Simulation summary

| Compound | Symmetry | Case | Theory | Strain-induced change in total energy [meV atom⁻¹] | Uniaxial normal stress (compression negative) [GPa] |
|---|---|---|---|---|---|
| Fe10CoPd | C2/m | +1% uniaxial strain along [010] | EAM (force field) | 0.402 | 1.098 |